Within r2SCAN, substitutional N on the O site in amorphous Ga-Zn-O (Ga:Zn = 1:2) (at an O site originally bonded to Ga at 1.83 Å, Ga at 1.85 Å, Zn at 1.99 Å) (remark: a learned potential made the glass; not checked against measurements, and a related check on crystals missed; one site in one model) is found to have a transition level above valence band (+1/-1) of 0.29 eV.
Within PBEsol with a finer k-mesh on r²SCAN+rVV10 geometries, a shorted MIM structure with TiN(001) plates and a (001)-oriented P4mm PbTiO3 insulator (16 cation planes thick, ending in TiO2 below and PbO above, rock-salt TiN strained to fit the film, abrupt single-domain model, polarized away from the top interface) (remark: the same calculation in HSE06 missed its lab check; the electrode is strained by up to 8.1%; sensitive to the k-mesh; carriers spilled into the film in r2SCAN+rVV10, so barriers and fields reflect a pinned band edge, not the interface) is found to have an electron barrier (interface that the polarization points away from) of -0.02 eV, an electron barrier (interface that the polarization points toward) of -0.45 eV, a hole barrier (interface that the polarization points away from) of 1.66 eV and a hole barrier (interface that the polarization points toward) of 2.10 eV.